Calculated properties

Q: What does DFT-PBE give for ordered Sc0.25In0.25Al0.5N (space group I-4) (+2.4% uniaxial strain along [001], other dimensions held)?
A: The calculated band gap Eg is 2.50 eV.

Task: estimate the MACE-MPA-0 (machine-learned potential) result for TiVO4 (space group Pnc2).
Answer: mean atomic volume 10.5 Å³ per atom

Task: estimate the DFT-PBEsol result for cubic SrRuO3 (space group Pm-3m) (remark: doubtful).
Answer: maximum local spin moment 1.031 μB
Experiment gives SrRuO3 (perovskite, Pnma) an ordered moment of 1.4 μB (for Ru, neutron diffraction).

Q: What does PBE+D4 give for ordered Cd0.25Zn0.75Se (space group Amm2)?
A: The mean atomic volume is 25.7 Å³ per atom.

Task: estimate the PET-OMat-S+D3(BJ) (machine-learned potential) result for AlB7N8 (space group Imm2).
Answer: mean atomic volume 9.3 Å³ per atom

Q: What does AM05 give for NbWV2Ge8 (space group Pmmm)?
A: The enthalpy of formation is -0.20 eV/atom.

Task: estimate the PET-OMAD-S (machine-learned potential) result for GaAl2 (space group P-3m1) (+3% uniaxial strain along [0001]).
Answer: energy difference ΔE with respect to the unstrained lattice 2.992 meV/atom and longitudinal stress in uniaxial tension (+) or compression (−) 1.897 GPa

Task: estimate the HSE06@PBE result for ordered AlSe0.75S0.25 (space group P3m1).
Answer: calculated band gap Eg 1.88 eV

Task: estimate the DFT-PBEsol result for In5GaP6 (space group P3m1) (-0.75% uniaxial strain along [0001]).
Answer: me* 0.07 m_0

Task: estimate the GFN1-xTB (tight binding) result for SnSi5C3Ge3 (space group P3m1) (-1% uniaxial strain along [0001]).
Answer: mean atomic volume 17.1 Å³ per atom

Task: estimate the DFT-PBEsol result for rhombohedral BiFeO3 (space group R3c) (+2.4% biaxial strain in the (0001) plane, other dimensions held).
Answer: mean nearest-neighbor separation 2.022 Å, min. O–1NN distance 1.955 Å and largest O–ligand distance in the first coordination shell 2.516 Å

Task: estimate the PET-OMat-S (machine-learned potential) result for Sr2SbCl (space group P3m1) (remark: without LO-TO splitting).
Answer: highest-frequency Γ mode without LO–TO splitting 168 1/cm